Calculated properties

formula; space group; system; functional; result
Cs2Ru4AsP3; Amm2; -; PBEsol; "density of states within about 0.4 eV of the Fermi level 0.515 states/eV per atom; shear modulus (Hill average) 30.48 GPa; Young's modulus (Hill average) 75.93 GPa; highest zone-centre vibration of the computed cell 408.1 cm⁻¹; energy of mixing from CsRu2As2 and CsRu2P2 in the I4/mmm structure -1.968 meV/atom; Poisson's ratio (Hill average) 0.246"
RbO8; P4/mmm; -; rVV10; density of states within about 0.4 eV of the Fermi level 0.447 states/eV per atom
TiPt2Cu; I4/mmm; -; PBEsol; "density of states within about 0.4 eV of the Fermi level 0.415 states/eV per atom; shear modulus (Hill average) 99.75 GPa; Young's modulus (Hill average) 261.8 GPa; elastic constant C11 314.2 GPa; elastic constant C12 196.2 GPa; elastic constant C13 186.5 GPa"
Ca2CuNiSi4; Imm2; -; PBEsol; "density of states within about 0.4 eV of the Fermi level 0.287 states/eV per atom; shear modulus (Hill average) 45.70 GPa; Young's modulus (Hill average) 115.8 GPa; highest zone-centre vibration of the computed cell 369.5 cm⁻¹; energy of mixing from CaNiSi2 and CaCuSi2 in the P63/mmc structure -10.09 meV/atom; Poisson's ratio (Hill average) 0.267"
TiCoCu; P4/nmm; zinc dopant on a copper site, on 1 of 8 sublattice sites; PBEsol; "density of states within about 0.4 eV of the Fermi level 0.794 states/eV per atom; largest spin moment on one atom 0.392 μB"
VPt14Ni; P4/mmm; -; BLYP; "density of states within about 0.4 eV of the Fermi level 1.329 states/eV per atom; spin polarisation near the Fermi level -3.13 %; largest spin moment on one atom 0.507 μB"
Sn5Ge8Si; Imm2; aluminum dopant on a germanium site (site 6 of 8), on 1 of 16 sublattice sites; r2SCAN+SOC; density of states within about 0.4 eV of the Fermi level 0.120 states/eV per atom
NbVB; I4/mmm; neutral interstitial nitrogen atom, 30 atoms per supercell; PBEsol; density of states within about 0.4 eV of the Fermi level 0.408 states/eV per atom
SrRh2SiGe; Cmme; antimony dopant on a silicon site, on 1 of 6 sublattice sites; OFR2; density of states within about 0.4 eV of the Fermi level 0.548 states/eV per atom
SrMg2Zn2In2; R-3m; -; HSE06; density of states within about 0.4 eV of the Fermi level 0.263 states/eV per atom
Ag4CuIn; Cm; -; PBEsol; density of states within about 0.4 eV of the Fermi level 0.283 states/eV per atom
Sr3Ag3Zn8; C2/m; -; HSEsol; density of states within about 0.4 eV of the Fermi level 0.395 states/eV per atom
Sc4Pt2PdCu; R-3m; -; PBEsol; density of states within about 0.4 eV of the Fermi level 0.663 states/eV per atom
SnGe6; R-3m; neutral missing germanium atom (site 5 of 6), 42 atoms per supercell; HISS; density of states within about 0.4 eV of the Fermi level 0.122 states/eV per atom
HfZrCr4; F-43m; -; PBEsol+SOC; density of states within about 0.4 eV of the Fermi level 0.823 states/eV per atom
PdAu3Al; C2/m; -; LDA; density of states within about 0.4 eV of the Fermi level 0.305 states/eV per atom
Mg2Rh5AlB2; P4/mbm; gallium dopant on a boron site, on 1 of 8 sublattice sites; r²SCAN; density of states within about 0.4 eV of the Fermi level 0.272 states/eV per atom
Ta2Ge; Pnma; -; r2SCAN+SOC; density of states within about 0.4 eV of the Fermi level 0.325 states/eV per atom
Y12In3Al; P4/mmm; tin dopant on an indium site (site 2 of 2), on 1 of 6 sublattice sites; HSE06; density of states within about 0.4 eV of the Fermi level 1.080 states/eV per atom
BaFeO3; Pm-3m; -; PBEsol; "density of states within about 0.4 eV of the Fermi level 0.251 states/eV per atom; spin polarisation near the Fermi level -23.45 %; largest spin moment on one atom 2.755 μB"
KRbPt2F12; R-3m; -; PBEsol; "density of states within about 0.4 eV of the Fermi level 0.937 states/eV per atom; energy of mixing from RbPtF6 and KPtF6 in the R-3m structure 0.528 meV/atom"
Mg6In2Ga; Immm; -; PBEsol; "density of states within about 0.4 eV of the Fermi level 0.361 states/eV per atom; energy of mixing from Mg8Ga and In8Ga in the I4/mmm structure -80.57 meV/atom"
CaYSn2; P4/mmm; -; BLYP; "density of states within about 0.4 eV of the Fermi level 0.614 states/eV per atom; shear modulus (Hill average) 14.98 GPa; Young's modulus (Hill average) 40.21 GPa; elastic constant C11 63.60 GPa; elastic constant C12 26.66 GPa; elastic constant C13 30.23 GPa"
La2Au2Al; P4/mbm; -; r²SCAN; density of states within about 0.4 eV of the Fermi level 0.677 states/eV per atom